{"compound": "CsRbLi2S2", "space_group": "P4mm", "method": "PBEsol+D4", "lowest ω_opt(Γ) (< 0 if imaginary) [cm-1]": 68.74}